Computed values

crystal  case  functional  remark  result  expt.
1L TiS$_{3}$ on a NbS$_{2}$ electrode  -  r²SCAN+rVV10 with HSE06 band edges  this method failed a lab check: a barrier's change between two contacts, against spectra  electron Schottky barrier 0.943 eV; hole Schottky barrier 0.172 eV  -
pyrite-type PdSb$_{2}$ (100) deposited on monoclinic ZrO$_{2}$ (11-1)  -  r²SCAN+rVV10 with HSE06 band edges  this method failed a lab check: a barrier's change between two metals on one substrate  electron Schottky barrier 1.70 eV; hole Schottky barrier 3.50 eV  -
Na(110) on YF3(010) (β-YF3 structure)  -  r²SCAN+rVV10 with HSE06 band edges  -  electron Schottky barrier 2.16 eV  -
amorphous TiZrO$_{4}$ deposited on 4H-SiC  -  r²SCAN with hybrid band edges  a learned potential made the glass; this method failed a lab check: barrier for electrons  conduction band discontinuity (insulator relative to the semiconductor) -0.161 eV  -
NbIr on SiGe(110)  -  r²SCAN with HSE06 band edges  this method failed its lab check  electron Schottky barrier 0.71 eV; hole Schottky barrier 0.33 eV  -
tungsten replacing titanium at the interface of TiC(111) with 4H-SiC(000-1)  3.05×10¹⁴ per cm²  HSE06  the cell has a built-in field; an idealized interface; the same calculation in r2SCAN failed its lab check on Si and Ge  Schottky barrier height for electrons 0.59 eV; Φ$_{Bp}$ 2.55 eV  -
Fm-3m Co(110) on F-43m SiC(110)  -  r²SCAN+rVV10 with HSE06 band edges  this method failed a lab check: a barrier's change between two metals on one substrate  electron Schottky barrier 0.74 eV; hole Schottky barrier 1.48 eV  Co on SiC: Schottky barrier for electrons 1.4 eV (300 K, n-type, highest reported value)
interface between Pt (111) and Sr-terminated SrZrO$_{3}$ (101) (orthorhombic perovskite structure)  -  r²SCAN+rVV10 with HSE06 band edges  -  electron Schottky barrier 2.51 eV  -
cubic RhSi (100) deposited on orthorhombic antiperovskite Sr$_{3}$SiO (010)  -  r²SCAN+rVV10 with HSE06 band edges  this method failed a lab check: a barrier's change between two metals on one substrate  electron Schottky barrier 0.74 eV; hole Schottky barrier -0.05 eV  -
P42/mnm RuO2(100) on Fd-3m C(110)  -  r²SCAN+rVV10 with HSE06 band edges  this method failed a lab check: a barrier's change between two metals on one substrate  electron Schottky barrier 4.25 eV; hole Schottky barrier 1.05 eV  -
interface between Cu (001) and SiO$_{2}$ (110) (rutile structure)  -  r²SCAN+rVV10 with HSE06 band edges  -  electron Schottky barrier 3.42 eV  Cu on SiO2 (amorphous): Schottky barrier for electrons 3.8 eV (film, metal Fermi level to SiO2 conduction band edge)
Cmcm Pd3S(001) on F-43m LiAlGe(110)  -  r²SCAN+rVV10 with HSE06 band edges  this method failed a lab check: a barrier's change between two metals on one substrate  electron Schottky barrier 0.26 eV; hole Schottky barrier 0.07 eV  -
VSb$_{2}$/InP (110) contact  -  r²SCAN with HSE06 band edges  this method failed its lab check  electron Schottky barrier 0.32 eV; hole Schottky barrier 1.02 eV  -
WRh3 on Ge(111)  -  r²SCAN with HSE06 band edges  this method failed its lab check  electron Schottky barrier 0.70 eV; hole Schottky barrier -0.05 eV  -
1L antimonene on a Mg (10-10) electrode  -  r²SCAN+rVV10 with HSE06 band edges  the sheet didn't stay whole; this method failed a lab check: a barrier's change between two contacts, against spectra  electron Schottky barrier 0.79 eV; hole Schottky barrier 0.679 eV  -
ZrC/GaN (10-10) contact  -  r²SCAN with HSE06 band edges  this method failed its lab check  electron Schottky barrier 0.90 eV; hole Schottky barrier 2.26 eV  -
P63/mmc PdTe(10-10) on R-3c RhF3(10-14)  -  r²SCAN+rVV10 with HSE06 band edges  this method failed a lab check: a barrier's change between two metals on one substrate  electron Schottky barrier 1.61 eV; hole Schottky barrier 1.59 eV  -
RhAs on AlGaN2(10-10)  -  r²SCAN with HSE06 band edges  this method failed its lab check  electron Schottky barrier 2.12 eV; hole Schottky barrier 2.06 eV  -
amorphous Si$_{0.7}$Zn$_{0.3}$O$_{1.7}$ deposited on 3C-SiC  -  r²SCAN with hybrid band edges  a learned potential made the glass; this method failed its lab check  conduction band discontinuity (insulator relative to the semiconductor) 2.589 eV; valence band discontinuity (hole barrier) 2.79 eV  -
AuGa/Ga$_{2}$AsP (110) contact  -  r²SCAN with HSE06 band edges  this method failed its lab check  electron Schottky barrier 1.25 eV; hole Schottky barrier 0.56 eV  -
Ru$_{2}$B$_{3}$/AlGaN$_{2}$ (0001) contact  -  r²SCAN with HSE06 band edges  this method failed its lab check  electron Schottky barrier 2.19 eV; hole Schottky barrier 1.99 eV  -
Ir/diamond (110) contact  -  r²SCAN with HSE06 band edges  this method failed its lab check  electron Schottky barrier 4.10 eV; hole Schottky barrier 1.20 eV  -
GdSi/InAlP$_{2}$ (110) contact  -  r²SCAN with HSE06 band edges  this method failed a lab check: a barrier's change between two contacts on one III–V crystal; this method failed a lab check: a barrier's change between two nitrides or other such compounds on Si or Ge; 4f levels left out  electron Schottky barrier 0.78 eV; hole Schottky barrier 1.45 eV  -
Yb/InAlP$_{2}$ (110) contact  -  r²SCAN with HSE06 band edges  this method failed a lab check: a barrier's change between two contacts on one III–V crystal; this method failed a lab check: a barrier's change between two nitrides or other such compounds on Si or Ge  electron Schottky barrier 0.88 eV; hole Schottky barrier 1.36 eV  -